Computed values

formula  space group  case  functional  remark  result
beta-Ga2O3  C2/m  interstitial N, neutral, 1 unpaired electron  HSE06  -  d_NN(N–O) 1.32 Å; spring constant for stretching between nitrogen and the closest oxygen atom 45.7 eV/Å²; d_NN(N–Ga) 1.88 Å; spring constant for stretching between nitrogen and the closest gallium atom 14.7 eV/Å²; interatomic distance r_N–Ga (2nd nearest Ga) 1.93 Å; N–Ga stretching force constant for the 2nd nearest Ga atom 11.8 eV/Å²
near-interface N_Si in the SiO2/Si(001) system  -  8.9 Å into the Si from interface 1, at a site bonded to 4 Si  r2SCAN  one site in one model; the same calculation in HSE06 missed its lab check  defect effective U parameter centered on charge state 0 0.57 eV
reaction NiCp(NO)(g) + 5 NH3(g) → Ni(s) + 5 HCN(g) + 15/2 H2(g) + NO(g)  -  -  ωB97M-V with measured sublimation enthalpies  this method missed its lab check  reaction enthalpy ΔH at T = 298 K 7.94 eV
α-cristobalite SiO2(101) with 4.9 single silanols per nm²  -  band of the O-H stretch of hydrogen-bonded OH bonded to Hf (one mode per cell) at the reacting site before the step O-Hf(C5H5)(OH)2* + H2O → O-Hf(OH)3* + CpH (earlier: HfCp(NMe2)3 binds at O-H and loses NMe2 as HNMe2, then H2O replaces the grafted group's NMe2 with OH, releasing HNMe2 (twice)), 1.6 nm² cell  r²SCAN+rVV10  such values missed their lab check in r2SCAN+rVV10; rough for a hydrogen-bonded group  Morse-estimated fundamental ν_01 3458 cm^-1
Si  Fd-3m  Li_i at the Lomer dislocation, Burgers vector 1/2⟨110⟩, line along ⟨110⟩, glide plane (001), core structure: 5/7 ring, one defect per 15.4 Å of line  dielectric-dependent r²SCAN hybrid on r²SCAN geometries  the same calculation in r2SCAN missed its lab check; the crystal between the cell's cores is strongly sheared  dislocation binding energy of the defect with charge +1, positive if attractive 0.41 eV
interstitial H defect in the near-interface region of an Al2O3/4H-SiC(0001) stack  -  0.4 Å into the amorphous Al2O3 from interface 2, the C face, (000-1), of 4H-SiC against Al2O3, bonded to 1 C at charge +1, bonded to 1 C at charge -1  HISS  one site in one model; one charge is only metastable; includes a wider rearrangement of the stack; the H stays a proton, with its electrons on the stack's own atoms; the same calculation in HSE06 missed its lab check  thermodynamic transition level ε(0/-1) relative to the 4H-SiC valence band maximum -1.11 eV
indium zinc oxide (amorphous, 1 In per 3 Zn)  -  Zn atom (bonded to 4 O; 3.09 Å from the defect) at interstitial H (charge +1; as a hydroxyl; nearest metals Zn at 2.2 Å, Zn at 2.5 Å, In at 2.7 Å, In at 2.8 Å and Zn at 2.8 Å)  HSE06 on r²SCAN geometries  such values missed their lab check; a learned potential made the glass  ⁶⁷Zn quadrupolar coupling constant C_Q -19.5 MHz
hexagonal BN  -  Mg atom occupying a B lattice site next to antisite B on the N sublattice, at the measured lattice, charge 0, spin 1/2, about C1 symmetry, nucleus: N with 3 B at 1.42 to 1.47 Å, 2.72 Å from the atom with the most spin  DD-PBE0 on HSE06 geometries  -  isotropic part of the nitrogen-14 hyperfine tensor 0.95 MHz; axial part b of the ¹⁴N hyperfine interaction (A∥ = a_iso + 2b) 1.73 MHz; quadrupolar coupling constant C_Q for nitrogen-14 0.49 MHz; ∫(ρ↑ − ρ↓) dV over the atom's Voronoi cell 0.031 electrons
decomposition step of surface-bound cyclic CH2CH2CH2CH2CH2CH to cyclic CH2CH2CH2CH2CHCH plus adsorbed H on Ir(100)  -  -  optB88-vdW//rev-vdW-DF2  not checked against measurements  ΔE_r (each adsorbed species calculated separately) -0.50 eV
Ga vacancy near the interface of SiO2 on the polar faces of Al0.25Ga0.75N  -  0.8 Å into the Al0.25Ga0.75N from interface 1, the metal face, (0001), of Al0.25Ga0.75N against SiO2, at a site bonded to 3 N + 1 O  r2SCAN  one site in one model; includes a wider rearrangement of the stack; not converged with the cell's size; the same calculation in HSE06 missed its lab check  defect effective U parameter centered on charge state 0 -0.03 eV; defect effective U parameter centered on charge state -1 -0.28 eV; defect effective U parameter centered on charge state -2 0.89 eV
the product complex of the gas-phase silylation Cu(dmap)2 + Si2H6 → Cu(SiH3)(dmap) + SiH3OCH(CH2N(CH3)2)(CH3)  -  doublet; dmap: 1-dimethylamino-2-propoxide  ωB97M-V//ωB97X-D3(BJ)  not checked against measurements  relative enthalpy ΔH at 298 K (isolated reactants taken as zero) -73.8 kJ/mol
gaseous SnMe2(vinyl)  -  name: dimethyl(vinyl)tin  G0W0@ωB97X-D3(BJ)//ωB97X-D3(BJ)  not checked against measurements  electron binding energy of occupied level 13, numbered downward from the highest with degenerate levels taken together 23.9 eV
Rh  Fm-3m  adsorbed atomic N on the (111) surface, unreconstructed, with the B step (close-packed, with a triangular microfacet), on the vicinal (332) surface with terraces 12.3 Å wide, one N per 8.0 Å of step, with N at the step, in an hcp hollow, bonded to 1 Rh of the step's edge and 2 Rh of the terrace  PBEsol  -  z − z(unrelaxed step edge) 0.95 Å; Δx from the unrelaxed step edge (+x towards the lower terrace) -1.53 Å; closest N-Rh contact 1.87 Å
Pb_Cu at the fcc Cu Σ9 (221)[1-10] symmetric tilt grain boundary  -  one Pb atom per 0.39 nm² of boundary, pulled along its normal at 0 K with the lateral lattice held, 80-site bicrystal 5.1 Å across at its narrowest with boundaries 12 Å apart  r2SCAN  not checked against measurements; a rearranged structure's, as it gave way in part first, so it may depend much on the loading steps; usually a few % past an instability  ideal tensile strength (maximum normal stress) 11.6 GPa
θ-Al2O3  C2/m  Si atom occupying an Al lattice site next to a Hf atom occupying an Al lattice site, charge +1, spin 1/2, on the Al site with 4 O at a mean 1.77 Å and the Al site with 6 O at a mean 1.93 Å, about Cs symmetry, nucleus: Si with 4 O at 1.63 to 1.66 Å, part of the defect, 3.23 Å from the atom with the most spin  PBEsol on HSE06 geometries  this charge is never the stable one; the isotropic part lacks core polarization  ²⁹Si Fermi contact term -14.8 MHz; ²⁹Si dipolar hyperfine coupling T (A∥ = a_iso + 2T) -0.30 MHz
encounter complex of TiBr4 and SiHCl preceding the gas-phase insertion that yields Ti(SiHBrCl)Br3  -  singlet  PW6B95-D3(BJ)//ωB97X-D3(BJ)  not checked against measurements  relative enthalpy ΔH at 298 K (isolated reactants taken as zero) -73.8 kJ/mol
4H-SiC  P63mc  Sc atom occupying a Si lattice site next to an O atom occupying a C lattice site, 4H polytype, charge -1, Cs symmetry, atom: the defect's O, with 2 Si and 1 Sc as neighbours  HSE06 at r²SCAN's lattice  -  Einstein frequency along the stiffest axis (all other atoms fixed) 787 cm^-1
antipolar orthorhombic (Pbca) ZrO2 with Y on 3.12% of the cation sites and H on 1.56% of the anion sites  -  stress-free, one quasi-random Zr31YO63H cell  r2SCAN  not checked against measurements  computed band-gap energy (counting any defect levels) 4.29 eV
Pd2Si  P-62m  Os atom occupying a Si lattice site, the lowest of the inequivalent sites, rich limits set by the pure elements or spontaneous vacancies, ignoring other compounds  PBEsol on r²SCAN geometries  not checked against measurements  dissolution energy of Os from bulk Os (Pd-rich) 2.47 eV; dissolution energy of Os from bulk Os (Si-rich) 4.77 eV
hydrogen-free a-SiOC containing 9 at.% carbon (Si42C10O64 cell)  -  reaction Si-O + H2S → Si-SH + H-O of one molecule with one Si-O bond, at one 1.66 Å bond picked as typical, with the attacked Si bonded to 3 O and 1 C, and the leaving O to 2 Si at an angle of 129° to the bond, at the transition state  r²SCAN+rVV10  the glass is a bond-switching model; a higher saddle may lie on the way  Si(attacked)–O(leaving) distance 3.11 Å; distance between the attacked Si and the S of the molecule 2.17 Å; separation between the incoming molecule's S and the transferred H 1.92 Å; distance d(O–H) between the leaving and transferred atoms 0.98 Å
amorphous InGaZnO4 quenched at 3 K/ps  -  In atom (bonded to 5 O; 2.62 Å from the defect) (the higher in coupling of 2 such) at interstitial H (charge +1; as a hydroxyl; nearest metals In at 2.6 Å, In at 2.6 Å, In at 2.6 Å, Zn at 2.7 Å and Zn at 3.0 Å)  LAK on r²SCAN geometries  such values missed their lab check, which had only other elements; a learned potential made the glass  ¹¹⁵In nuclear quadrupole coupling constant (C_Q) -207 MHz
β-Si3N4(0001) with 6.0 NH2 and 6.0 NH per nm²  -  band of the antisymmetric C-H stretch of CH3 bonded to C (4 modes per cell) at the reacting site after the step Ru(dmbd)(CO)3 → Ru(dmbd)(CO)2* + CO (dmbd = 2,3-dimethylbutadiene), 1.5 nm² cell  r²SCAN+rVV10  such values missed their lab check in r2SCAN+rVV10; the product may have lower forms  lower end of the band's harmonic frequency range 3069 cm^-1; upper end of the band's harmonic frequency range 3115 cm^-1
amorphous indium gallium zinc oxide with an atomic ratio of In:Ga:Zn = 3:1:1  -  O atom (neighbours Zn at 1.93 Å (which has 4 O), In at 2.08 Å (5 O), In at 2.09 Å (5 O)), defect-free, quenched sample 8, 1 eV broadening, energy scale calibrated to ZnO's measured peak  LAK with a full core hole on r²SCAN geometries  not checked against measurements; a learned potential made the glass  O K-edge XANES peak height (absolute cross section, peak 1 of 3) 1.08 Mb; O K-edge XAS peak cross-section (peak 2 of 3) 0.43 Mb; σ_peak (O K-edge XAS, peak 3 of 3) 0.62 Mb
amorphous In-Ga-Zn oxide (In:Ga:Zn = 4:1:1)  -  In atom (bonded to 4 O and 1 H; to 6 O without the defect; 2.18 Å from the defect) at an O vacancy with one H 4.0 Å away (charge -1; as H on metal; the missing O was bonded to 4 In; the metals nearest to the vacant site are In at 1.7 Å, In at 1.9 Å, In at 2.0 Å, Zn at 3.7 Å and Ga at 3.8 Å)  r2SCAN  such values missed their lab check, which had only other elements; a learned potential made the glass; metals trap two of the electrons, and in HSE06 such forms are almost never as stable as charge +1  ¹¹⁵In nuclear quadrupole coupling constant (C_Q) -259 MHz; η_Q 0.28
wurtzite AlN  P63mc  Ca on Al's site next to Ga on Al's site, charge +1, spin 1, about C1 symmetry, nucleus: N with 2 Al at 1.90 to 1.93 Å, 1 Ga at 1.95 Å and 1 Ca at 2.22 Å, with the most spin  r²SCAN on HSE06 geometries  -  quadrupolar coupling constant C_Q for nitrogen-14 4.32 MHz; ∫(ρ↑ − ρ↓) dV over the atom's Voronoi cell 0.694 electrons
ordered Hf0.5Zr0.5O2  Pc  O vacancy next to a W atom occupying a Hf lattice site, polar orthorhombic phase, Hf and Zr in alternate (001) planes, charge +1, spin 1/2, on the O site with 2 Hf and 2 Zr at a mean 2.19 Å, about C1 symmetry, nucleus: W with 6 O at 1.94 to 2.16 Å, part of the defect and with the most spin  r²SCAN on HSE06 geometries  -  ∫(ρ↑ − ρ↓) dV over the atom's Voronoi cell 0.782 electrons
commensurately strained Al0.25Ga0.75N on (0001) GaN  -  N atom (bonded to 1 H at 1.01 Å, 1 Al at 1.91 Å and 2 Ga at 1.97 Å; bonded to the added H; 1.3 Å into the Al0.25Ga0.75N from the interface at the N face (000-1) of GaN) at interstitial H (charge +1; 2.3 Å into the Al0.25Ga0.75N from the interface at the N face (000-1) of GaN) in a stack  HSE06  one small model of the interface; the alloy is an ordered stand-in  ground-state N partial charge from intrinsic atomic orbitals -0.84 e
TaP  I41md  cleavage along the (100) plane, NbAs-type structure, a cut that shares one atomic plane's atoms between the two sides, with P outermost on one side and Ta and P on the other  r2SCAN  r2SCAN probably overstates the clean faces' magnetism  maximum local magnetic moment at a rigid opening of 1.9 Å 0.31 μ_B; maximum local magnetic moment at a rigid opening of 2.6 Å 0.45 μ_B; maximum local magnetic moment at a rigid opening of 3.6 Å 0.48 μ_B; largest local moment μ_max in the unrelaxed, widely separated halves 0.50 μ_B
isolated Pt adatom on clean m-HfO2(-111)  -  -  r²SCAN+rVV10  this method missed its lab check on barriers; the adatom is metastable, as it's lower once it enters or rearranges the surface  E_d (hopping, easiest direction) 0.899 eV
missing O atom near the interface of a HfO2 film on GaN(0001)  -  1.9 Å into the amorphous HfO2 from interface 2, the N face, (000-1), of GaN against HfO2, at a site bonded to 2 Hf  HSE06  one site in one model; one charge is only metastable; the glass itself may hold the carrier; this method missed its lab check; includes rebonding  vertical transition level relative to the valence band maximum of GaN, q = -2 → -1 2.79 eV; relaxation energy after the vertical transition from charge -2 to -1 1.06 eV; 1D configuration coordinate offset ΔQ, charge states -1/-2 6.2 amu^½ Å
amorphous indium gallium zinc oxide with an atomic ratio of In:Ga:Zn = 1:1:4  -  O atom (neighbours Zn at 1.93 Å (which has 3 O), Zn at 1.96 Å (4 O), Zn at 1.97 Å (4 O), Zn at 2.13 Å (5 O); 2.8 Å from the defect) at an O vacancy holding two H (charge 0; as two H on metals; the missing O was bonded to 1 In, 1 Ga and 2 Zn; nearest metals Ga at 1.8 Å, Zn at 2.1 Å, In at 2.4 Å, Zn at 2.6 Å and Ga at 3.3 Å)  LAK ΔSCF on r²SCAN geometries  not checked against measurements; a learned potential made the glass  O 1s BE shift vs. mean O BE of the defect-free film -0.04 eV
reaction Ti(N(CH3)2)3(Cp)* → Ti(N(CH3)2)3* + (Cp)* on Si-terminated C54-TiSi2(111) precovered with 13.2 H per nm²  -  1.82 nm² cell  optB88-vdW//rev-vdW-DF2  the same calculation in rev-vdW-DF2 missed its lab check on clean surfaces' barriers; the surface itself rearranges; counts from the reactant's rearranged layer; the top may be too high, as its layer is in a higher form than the reactant's; the search may have missed a lower arrangement of the layer; may include a further rebuilding of the surface  energy of the activated complex relative to the reactant in the gas phase 0.80 eV